Calculated properties

HSE06 with spin-orbit coupling run on SrInBi [P4/nmm] finished: spin–orbit lowering of the HSE06 gap E_g = 0.00 eV
r2SCANh run on Ga2GeSe [I-42d] finished: mean atomic volume = 23.6 A^3/atom
r2SCAN meta-GGA run on RaHfO3 [Pm-3m] finished: enthalpy of formation = -3.57 eV atom⁻¹
HSE06 hybrid DFT run on In3BiSe [P21/m] finished: calculated band gap E_g = 0.00 eV
r2SCAN meta-GGA run on LaAu2In4 [Pnma], interstitial H finished: E_bind (single H interstitial) = -0.56 eV, ΔV_rel(H_i) = 5.3 Å3, difference in total cell magnetic moment (with minus without one interstitial H atom) = 0.00 μB
the study of a defect (r2SCAN+rVV10, against HSE06's band edges, with one trapped carrier's self-interaction removed) run on Cd4BeTe5 [I-4], Cd-site Cu finished: formation energy of the defect with the Fermi level at mid-gap, under growth conditions that favour it = 0.10 eV, formation energy of the defect on its preferred site (Fermi level at midgap, most favourable chemical potentials) = 0.10 eV
r2SCAN meta-GGA run on Ta2Nb5Mo4 [C2/m] finished: net spin moment = 0.00 μB per atom
r2SCAN meta-GGA run on barium bismuthate [R3] finished: net spin moment = 0.00 μB per atom
r2SCAN meta-GGA run on Y2SiTe(101) surface [I4_1/amd] finished: electron work function = 3.82 eV
optB86b-vdW run on ordered Sn0.5Ge0.5S [Pmc2_1] finished: calculated density = 4.71 g cm⁻³, energy relative to competing phases = 5 meV/atom
DFT (PBEsol) run on SrBiVO5 [P-1], (10-2) surface finished: γ_surf = 0.43 J m-2
r2SCAN meta-GGA run on Cu3V4O12 [Im-3] finished: bulk elastic modulus = 243 GPa
r2SCAN+rVV10 run on Y3GeSe2(103) surface [Immm] finished: γ_surf = 0.86 J m-2
r2SCAN meta-GGA run on Mn2Ni5Ge [Pbam] finished: shear modulus G = 80 GPa, E = 208 GPa
r2SCAN meta-GGA run on Na2HgO2(211) surface [I4/mmm] finished: γ_surf = 0.42 J m-2
r2SCAN+rVV10 run on Ga4SnSb2Te(102) surface [I-4] finished: ionisation energy I at the semilocal level = 4.55 eV, EA (semi-local DFT) = 4.14 eV
r2SCAN meta-GGA run on Sr2ZnUO6 [P21/c], (010) surface finished: γ_surf = 0.87 J m-2
r2SCAN meta-GGA run on MgPt15Si24 [P3m1] finished: mean atomic volume = 16.1 A^3/atom
r2SCAN meta-GGA run on SnAsTe3 [R3m] finished: shear modulus G = 11 GPa, E = 30 GPa
r2SCAN meta-GGA run on Mg8Hg3ReS12 [P1], (010) surface finished: γ_surf = 0.49 J m-2
r2SCAN meta-GGA run on Mn2NbS6 [C2/m], neutral Nb vacancy finished: ΔM_tot per vacancy = 1.44 μB
r2SCAN meta-GGA run on CdZnGe2P4 [I-4] finished: net spin moment = 0.00 μB per atom
r2SCAN meta-GGA run on Th5NiBi3(0001) surface [P6_3/mcm], non-spin-polarized finished: γ_surf = 1.07 J m-2
the study of a defect (r2SCAN, against HSE06's band edges) run on Al4C2SeS [I-4], Al-site Ni finished: formation energy of the defect with the Fermi level at mid-gap, under growth conditions that favour it = 3.69 eV, formation energy of the defect on its preferred site (Fermi level at midgap, most favourable chemical potentials) = 3.69 eV